| Formula | Symmetry | Method | Remark | B0 [GPa] |
|---|---|---|---|---|
| BeCs4AsP | R3m, No. 160 | PBE0+SOC | - | 14 |
| V2ScB6 | P6/mmm, No. 191 | SevenNet-l3i5 (machine-learned potential) | - | 256 |
| In4AsNSb2 | Pm, No. 6 | GGA-PBEsol | - | 55 |
| NbTiSi4 | C2/m, No. 12 | MACE-MPA-0 (machine-learned potential) | - | 161 |
| Cu6TaTi2 | P6/mmm, No. 191 | GGA-PBEsol | - | 169 |
| CaTaNbRu3 | I4/mmm | SevenNet-l3i5 (machine-learned potential) | - | 130 |
| BiI2Br | P1, No. 1 | r2SCAN+D3(BJ) | - | 10 |
| zinc-blende BePo | - | PET-MAD-S 1.6 (machine-learned potential) | - | 48 |
| AuRhSr2C | P4/mmm, No. 123 | PET-OMat-S (machine-learned potential) | - | 61 |
| Al5Cu2NiCoRu | Amm2, No. 38 | r²SCAN | - | 166 |
| ZrSnSe4 | P-1 | rVV10 | doubtful: it relaxed to a cell whose proportions differ from the given one's by over 8% | 34 |
| Al3Cu2PtZr3 | P-62m, No. 189 | GGA-PBEsol | - | 143 |
| PdRh2 | I4/mmm, No. 139 | PET-MAD-S 1.6 (machine-learned potential) | - | 224 |
| Hg2SSe | I-42d | GGA-PBEsol | - | 56 |
| Li2AgAsS4 | I-42m | GGA-PBEsol | - | 42 |
| BiSbSe3 | Cm, No. 8 | PET-MAD-S 1.6+D3(BJ) (machine-learned potential) | - | 33 |
| Pt3SrSi2 | P6_3/mmc, No. 194 | SevenNet-0 (machine-learned potential) | - | 122 |
| Mo4WSi3 | I4/mcm, No. 140 | PET-OMat-S (machine-learned potential) | - | 236 |
| Ga2Se5 | C2/m | PET-MAD-S 1.6+D3(BJ) (machine-learned potential) | - | 23 |
| ZnMg2Si | Amm2, No. 38 | PET-OMAD-S (machine-learned potential) | - | 56 |
| Cu7Ni2 | P-62m, No. 189 | GGA-PBEsol | - | 178 |
| ZrSc3O6 | P2_1/m, No. 11 | GGA-PBEsol | - | 200 |
| Hg4MgSeTe4 | Imm2, No. 44 | PET-MAD-S 1.6 (machine-learned potential) | - | 40 |
| IrBaS2 | Cmcm, No. 63 | MACE-MPA-0 (machine-learned potential) | - | 55 |
| Al4Au3Ca2Si2 | Cmmm, No. 65 | MACE-MPA-0 (machine-learned potential) | - | 80 |
| Zn3Ni4Fe | P4/mmm, No. 123 | SevenNet-0 (machine-learned potential) | - | 137 |
| Zn4CdS2Te3 | R3m, No. 160 | GGA-PBEsol | - | 56 |
| Ta4C2SbAs | P-6m2, No. 187 | SevenNet-0 (machine-learned potential) | - | 182 |
| Zn2Ca2SiGe | P-6m2, No. 187 | PET-OMAD-S (machine-learned potential) | - | 54 |
| YHf4Ru5 | P4/mmm | GGA-PBEsol | - | 189 |
| Hg4BeTe5 | I-4, No. 82 | SevenNet-l3i5 (machine-learned potential) | - | 38 |
| Nb5MoC6 | P-62m | r²SCAN | - | 291 |